{"compound": "BaLaNiBiO6", "space_group": "Cm", "method": "SCAN+rVV10", "calculated gap between filled and empty levels [eV]": 0.124}
{"compound": "Ti5O2", "space_group": "C2/c", "system": "(001) surface, 8.0 Å film", "method": "DFT (LDA)", "work function [eV]": 3.03}